Crystal  Space group  System  experimental value  Functional  Remark  γ_surf [J/m²]
Gd1 N2 Y1  #123  (110) surface plane, 7.3 Å thick film  -  PBEsol  -  1.08
Cr2AsSb  P-6m2  (11-20) surface, 5.7 Å film  -  MACE-MPA-0 (machine-learned potential)  -  1.09
MgZn4S5  Imm2  (100) surface, 7.6 Å film  -  PBEsol  -  0.53
Ag1 Cu1  #12  (001) surface plane, 12.9 Å thick film  -  MACE-MPA-0 (machine-learned potential)  -  0.89
hexagonal Y₂O₃  #164  (0001) surface plane, 17.3 Å thick film  Y2O3 (cubic, Ia-3): mean surface energy 1.66 J/m² (surface enthalpy)  MACE-MPA-0+D3(BJ) (machine-learned potential)  -  1.08
beta-MnO2  P42/mnm  (001) surface, 5.7 Å film  -  PBEsol  not the ground state  1.70
Al2 Co2 Ti1  #107  (110) surface plane, 6.0 Å thick film  -  MACE-MPA-0 (machine-learned potential)  -  1.83
C2 Hf3 N1  #71  (001) surface plane, 4.9 Å thick film  -  PET-OMAD-S (machine-learned potential)  -  4.22
Ni1 Si1  #59  (110) surface plane, 8.9 Å thick film  -  PBE  -  0.91
epsilon-Au₃In  -  (100) surface plane, 9.4 Å thick film  -  PET-OMat-S (machine-learned potential)  -  0.56
Pb5S4Se  R-3m  (11-20) surface, 4.2 Å film  -  PBE  doubtful: it includes the strain energy of another functional's geometry  0.22
Ni1 Pd1 Si2  #25  (110) surface plane, 9.1 Å thick film  -  r2SCAN  -  0.84
dhcp Ag  -  (0001) surface plane, 11.8 Å thick film  Ag (Fm-3m): mean surface energy 1.1 J/m² (at the melting point)  SevenNet-0 (machine-learned potential)  -  0.73
rock salt RbH  -  (110) surface plane, 12.6 Å thick film  -  PBE+D3(BJ)  doubtful: it includes the strain energy of another functional's geometry  0.35
Cu1 Ta1  #166  (112̄0) surface plane, 9.7 Å thick film  -  PBEsol  -  2.16
Pd1 Th1  #62  (001) surface plane, 5.8 Å thick film  -  PBEsol  -  1.54
Cu2 Se2 Tl1  #139  (100) surface plane, 7.6 Å thick film  -  WC  doubtful: it includes the strain energy of another functional's geometry  0.44
ordered Hg₀.₅Zn₀.₅S  #156  (112̄0) surface plane, 3.9 Å thick film  -  PBE  -  0.15
CSi7  R3m  (11-20) surface, 9.1 Å film  -  PET-OMat-S (machine-learned potential)  -  0.99
C1 N2 Ti3  #71  (010) surface plane, 4.2 Å thick film  -  LDA  doubtful: it includes the strain energy of another functional's geometry  1.94
half-Heusler NiMnSb  F-43m  (110) surface, 8.3 Å film  -  PBEsol  doubtful: it includes the strain energy of another functional's geometry  1.59
As1 Cr1  #62  (100) surface plane, 8.4 Å thick film  -  PBEsol  doubtful: the cells may differ in a second way, such as a distortion that only some of them made, so their differences needn't come from the stated change  1.87
N3 Sc2 V1  #164  (101̄0) surface plane, 13.3 Å thick film  -  PBEsol  doubtful: it includes the strain energy of another functional's geometry  2.54
Ga3NPAs  Cm  (010) surface, 5.5 Å film  -  MACE-MPA-0 (machine-learned potential)  -  0.59
TiNbGe4  Amm2  (010) surface, 9.3 Å film  -  PET-OMat-S (machine-learned potential)  -  1.32
Nb1 O4 W1  #119  (100) surface plane, 4.0 Å thick film  -  PBE  -  0.94
Cd1 Ge1 P2  #160  (112̄0) surface plane, 8.0 Å thick film  -  PET-OMat-S (machine-learned potential)  -  0.34
quartz-type GeO₂  -  (0001) surface plane, 7.7 Å thick film  -  SevenNet-0 (machine-learned potential)  -  0.80
As2 Ca1 Co2  #139  (100) surface plane, 4.0 Å thick film  -  PBE  -  0.95
Al5 As6 Ga1  #157  (101̄0) surface plane, 6.1 Å thick film  -  PBE  -  0.68
bct Sn  I4/mmm  (100) surface, 9.9 Å film  Sn (I41/amd): mean surface energy 0.68 J/m² (solid at melting point)  PBE  doubtful: it includes the strain energy of another functional's geometry  0.38
double perovskite MgLa₂TiO₆  -  (010) surface plane, 5.7 Å thick film  -  PBE  -  0.93